A dilute Zn solute in Mo24ZnSi7 in Im-3 was studied in r2SCAN meta-GGA, where its solution energy E_sol of the solute equals -0.22 eV, its dissolution energy per dopant atom at saturation equals -0.12 eV, its volume change per dopant atom equals 1.2 Å³ and its solute-vacancy binding energy equals -0.09 eV.